Crystal & System & Functional & Remark & Energy cost of moving the N atom from the film into the electrode [eV] \\
\hline
(0001)-oriented wurtzite Al0.67Sc0.33N between shorted (111)-oriented rhodium electrodes & 8 cation planes thick, ordered alloy with zigzag chains of the rarer cation, fcc Rh strained to fit the film, abrupt single-domain model, polarized from bottom to top, with one N moved from the film's outermost layer into the electrode at the bottom interface, one per 83 Å², neutral cell & RPBE on r2SCAN+rVV10 geometries & not checked against measurements & 2.47 \\